First-principles data

Compound  Space group  System  Theory  Remark  Result
YAg2Al  Fm-3m  (110) surface, 9.5 Å film  DFT-r2SCAN  -  γ_surf 1.18 J m-2
Mo2Si  I4/mcm  neutral Si vacancy, 24-atom cell  DFT-HSE06  -  density of states N(E) averaged over approximately E_F ± 0.4 eV 0.550 states/eV per atom
Ru2Al3Ga  C2, #5  -  WC  doubtful: it includes the strain energy of another functional's geometry  ΔH_f -0.62 eV/atom
Ge4SeTe3  Pm, #6  -  DFT-PBEsol  -  reflectance (589 nm) 69.93 %; RI at 193 nm 1.020; extinction coefficient k at 193 nm 2.169
TaAlB  Cmcm, #63  (0 0 1) facet, 7.7 Å thick film  DFT-PBEsol  -  density of states N(E) averaged over approximately E_F ± 0.2 eV 0.369 states/eV per atom
HfAs  R3m, #160  neutral hafnium monovacancy (VHf) (site 1 of 2), cell size N_atoms = 28  WC  -  density of states N(E) averaged over approximately E_F ± 0.4 eV 0.397 states/eV per atom
Ru2PtNiAl4  P4/mmm, #123  -  DFT-HSE06  -  density of states N(E) averaged over approximately E_F ± 0.2 eV 0.196 states/eV per atom
SrLa2Sn2  P4/mbm, #127  (1 0 0) facet, 13.5 Å thick film  DFT-PBEsol  -  γ_surf 1.07 J m-2
B19 VPt  -  (0 0 1) facet, 9.5 Å thick film  DFT-HSE06  -  theoretical band gap 0.00 eV
LaSc3I4Br4  Cm, #8  -  HSE06+D3(BJ)  doubtful: the cell and its end members may not have kept one structure  enthalpy of mixing ΔH_mix from the P21/m end members ScIBr and LaIBr 20.53 meV per atom
CuZn15  P-6m2, #187  -  DFT-r2SCAN  doubtful  density of states N(E) averaged over approximately E_F ± 0.4 eV 0.166 states/eV per atom
Sr4N2HBr  R-3m, #166  neutral strontium monovacancy (VSr) (3-fold site), pure-element reservoirs, 32-atom supercell  PET-OMat-S (machine-learned potential)  -  formation enthalpy 3.85 eV